Within r2SCAN0, orthorhombic Hf2AgLiSc2Se8 (space group Imm2) (remark: doubtful: it includes the strain energy of another functional's geometry) is found to have a mixing energy relative to ScLiHfSe4 and ScAgHfSe4 in the Imma structure of 1.146 meV/atom.